First-principles data

K3BBi2 [C2/c] by HSE12 -> theoretical min. direct gap 1.821 eV